Simulation summary

Compound  System  Method  Remark  Relaxation volume in charge state 0 [Å³]  Slope of the defect formation energy versus biaxial strain in the (001) plane (tensile positive) for charge state 0 [meV/%]  Minimum ∂E_form/∂ε over orientations, uniaxial tension along [110] with lateral relaxation, charge state 0 [meV/%]  dE_f/dε for uniaxial stress ∥ [110] (ε > 0 in tension, q = 0, max. over orientations) [meV/%]
diamond cubic Si  interstitial hafnium atom, lowest formation energy configuration for each q  r2SCAN meta-GGA  the spin is unsure  11.1  -85  -41  -39